Calculated properties

formula; symmetry; theory; result
Tl₃In₃GeBr₈; R-3m; r2SCAN+rVV10; "electrons per atom (filled shells, Tl 6s) 2.0; band centre from the valence band top (filled shells, Tl 6s) -4.36 eV; electrons per atom (filled shells, Tl 6p) 0.8; electrons per atom (filled shells, In 5s) 1.9; band centre from the valence band top (filled shells, In 5s) -2.59 eV; electrons per atom (filled shells, In 5p) 0.8"
SrPd2GaSn; P4/nmm; DFT-r2SCAN; "electrons per atom (filled shells, Sn 5s) 1.5; band centre from the Fermi level (filled shells, Sn 5s) -7.60 eV; electrons per atom (filled shells, Sn 5p) 3.0; band centre from the Fermi level (filled shells, Sn 5p) -2.69 eV"
BaBiBSe₄; C2/m; r2SCAN+rVV10; "electrons per atom (filled shells, Ba 5p) 6.0; band centre from the valence band top (filled shells, Ba 5p) -12.61 eV; electrons per atom (filled shells, Bi 6s) 1.9; band centre from the valence band top (filled shells, Bi 6s) -10.33 eV; electrons per atom (filled shells, Bi 6p) 2.3; electrons per atom (filled shells, B 2p) 2.3"
SrLaSn6; P4/mmm; DFT-r2SCAN; "electrons per atom (filled shells, La 5d) 2.4; band centre from the Fermi level (filled shells, La 5d) -2.90 eV; electrons per atom (filled shells, La 4f) 0.2; band centre from the Fermi level (filled shells, La 4f) -1.30 eV; electrons per atom (filled shells, Sn 5s) 1.6; band centre from the Fermi level (filled shells, Sn 5s) -7.02 eV"
C₁₃H₁₂F₃N₅; P-1; r2SCAN+rVV10; "electrons per atom (filled shells, C 2p) 2.7; band centre from the valence band top (filled shells, C 2p) -5.38 eV; electrons per atom (filled shells, H 1s) 0.7; band centre from the valence band top (filled shells, H 1s) -5.58 eV; electrons per atom (filled shells, N 2p) 3.3; band centre from the valence band top (filled shells, N 2p) -4.81 eV"
C₁₈H₂₀O₄; P-1; r2SCAN+rVV10; "electrons per atom (filled shells, C 2p) 2.8; band centre from the valence band top (filled shells, C 2p) -4.54 eV; electrons per atom (filled shells, H 1s) 0.7; band centre from the valence band top (filled shells, H 1s) -5.17 eV; electrons per atom (filled shells, O 2p) 4.4; band centre from the valence band top (filled shells, O 2p) -3.41 eV"
SrSn₂Te₃; Pmc2₁; r2SCAN+rVV10; "electrons per atom (filled shells, Sn 5s) 1.9; band centre from the valence band top (filled shells, Sn 5s) -6.20 eV; electrons per atom (filled shells, Sn 5p) 2.0; electrons per atom (filled shells, Te 5s) 1.8; band centre from the valence band top (filled shells, Te 5s) -11.09 eV; electrons per atom (filled shells, Te 5p) 4.6"
B2 KCl; Pm-3m; r2SCAN+rVV10; "electrons per atom (filled shells, K 3p) 6.0; band centre from the valence band top (filled shells, K 3p) -11.60 eV; electrons per atom (filled shells, Cl 3p) 5.8; band centre from the valence band top (filled shells, Cl 3p) -0.90 eV"
Li₃PaPu₂Te₆; C2/m; r2SCAN+rVV10; "electrons per atom (filled shells, Te 5s) 1.6; band centre from the Fermi level (filled shells, Te 5s) -11.48 eV; electrons per atom (filled shells, Te 5p) 4.6; band centre from the Fermi level (filled shells, Te 5p) -3.10 eV"
CeAm₂O₆; P-3m1; DFT-r2SCAN; "electrons per atom (filled shells, Ce 5d) 1.3; band centre from the Fermi level (filled shells, Ce 5d) -3.97 eV; electrons per atom (filled shells, Ce 4f) 0.9; band centre from the Fermi level (filled shells, Ce 4f) -2.36 eV; electrons per atom (filled shells, Am 6d) 1.2; band centre from the Fermi level (filled shells, Am 6d) -4.15 eV"
Ba₂EuNbO₆; Fm-3m; DFT-r2SCAN; "electrons per atom (filled shells, Nb 4d) 2.5; band centre from the valence band top (filled shells, Nb 4d) -3.96 eV; electrons per atom (filled shells, O 2p) 5.0; band centre from the valence band top (filled shells, O 2p) -2.41 eV"
Pb3P4O13; P-1; DFT-r2SCAN; "electrons per atom (filled shells, Pb 6s) 1.9; band centre from the valence band top (filled shells, Pb 6s) -4.80 eV; electrons per atom (filled shells, Pb 6p) 0.8; band centre from the valence band top (filled shells, Pb 6p) -3.72 eV; electrons per atom (filled shells, P 3p) 1.1; band centre from the valence band top (filled shells, P 3p) -5.76 eV"
CsCo2S2; I4/mmm; DFT-r2SCAN; "electrons per atom (filled shells, Cs 5p) 6.0; band centre from the Fermi level (filled shells, Cs 5p) -9.39 eV; electrons per atom (filled shells, Co 3d) 7.6; band centre from the Fermi level (filled shells, Co 3d) -2.50 eV; electrons per atom (filled shells, S 3p) 5.0; band centre from the Fermi level (filled shells, S 3p) -4.01 eV"
Rb₂Pt₃PuS₆; Fmmm; r2SCAN+rVV10; "electrons per atom (filled shells, Rb 4p) 6.0; band centre from the valence band top (filled shells, Rb 4p) -10.44 eV; electrons per atom (filled shells, Pt 5d) 8.6; band centre from the valence band top (filled shells, Pt 5d) -2.61 eV; electrons per atom (filled shells, Pu 6d) 2.5; electrons per atom (filled shells, Pu 5f) 5.1"
Hg₃ZrSe₂F₆; P-3m1; DFT-r2SCAN; "electrons per atom (filled shells, F 2p) 5.6; band centre from the valence band top (filled shells, F 2p) -2.39 eV"
CaCo₂SiP; I4mm; DFT-r2SCAN; "electrons per atom (filled shells, Co 3d) 8.0; band centre from the Fermi level (filled shells, Co 3d) -2.17 eV; electrons per atom (filled shells, Si 3p) 3.2; band centre from the Fermi level (filled shells, Si 3p) -3.71 eV; electrons per atom (filled shells, P 3p) 3.9; band centre from the Fermi level (filled shells, P 3p) -4.70 eV"
C₄H₄MnN₈O₂; P2₁/c; r2SCAN+rVV10; "electrons per atom (filled shells, Mn 3d) 5.2; band centre from the valence band top (filled shells, Mn 3d) -2.21 eV; electrons per atom (filled shells, C 2p) 2.5; band centre from the valence band top (filled shells, C 2p) -6.89 eV; electrons per atom (filled shells, O 2p) 4.5; band centre from the valence band top (filled shells, O 2p) -4.72 eV"
Ba₂Be₂UO₆; R-3m; r2SCAN+U; "electrons per atom (filled shells, O 2p) 5.0; band centre from the valence band top (filled shells, O 2p) -4.38 eV"
Zr₄NiCu; I422; DFT-r2SCAN; "electrons per atom (filled shells, Zr 4d) 3.2; band centre from the Fermi level (filled shells, Zr 4d) -1.50 eV; electrons per atom (filled shells, Ni 3d) 8.8; band centre from the Fermi level (filled shells, Ni 3d) -2.27 eV; electrons per atom (filled shells, Cu 3d) 9.6; band centre from the Fermi level (filled shells, Cu 3d) -3.86 eV"
C₂₀H₁₄ClFeNO₂; P-1; r2SCAN+rVV10; "electrons per atom (filled shells, C 2p) 2.7; band centre from the valence band top (filled shells, C 2p) -5.47 eV; electrons per atom (filled shells, O 2p) 4.6; band centre from the valence band top (filled shells, O 2p) -4.42 eV; electrons per atom (filled shells, Cl 3p) 5.1; band centre from the valence band top (filled shells, Cl 3p) -3.98 eV"
Sc₂GaSi₂; P4/mbm; DFT-r2SCAN; "electrons per atom (filled shells, Sc 3d) 2.0; band centre from the Fermi level (filled shells, Sc 3d) -2.35 eV; electrons per atom (filled shells, Ga 4s) 1.1; band centre from the Fermi level (filled shells, Ga 4s) -7.32 eV; electrons per atom (filled shells, Ga 4p) 2.3; band centre from the Fermi level (filled shells, Ga 4p) -4.07 eV"
Nb₆NiSn₂; P-62m; DFT-r2SCAN; "electrons per atom (filled shells, Sn 5p) 2.8; band centre from the Fermi level (filled shells, Sn 5p) -3.28 eV"
RbLaMnWO6; P21; r2SCAN+U; "electrons per atom (filled shells, Mn 3d) 5.2; band centre from the valence band top (filled shells, Mn 3d) -2.22 eV; electrons per atom (filled shells, W 5d) 3.0; band centre from the valence band top (filled shells, W 5d) -5.20 eV; electrons per atom (filled shells, O 2p) 5.0; band centre from the valence band top (filled shells, O 2p) -3.28 eV"
BaAu₄Sn₆; P-6m2; DFT-r2SCAN; "electrons per atom (filled shells, Sn 5p) 2.6; band centre from the Fermi level (filled shells, Sn 5p) -3.62 eV"